First-principles data

DD-PBE0 on HSE06 geometries predicts that Rh substituting for Ga in GaN (charge -1, spin 3/2, about C3v symmetry, nucleus: Ga with 4 N at 1.90 to 1.97 Å, 3.19 Å from the atom with the most spin, mean of 3 alike) (remark: the isotropic part lacks core polarization) has a ⁶⁹Ga isotropic hyperfine coupling of 4.34 MHz and a dipolar hyperfine coupling T(⁶⁹Ga) (A∥ = A_iso + 2T) of -0.71 MHz.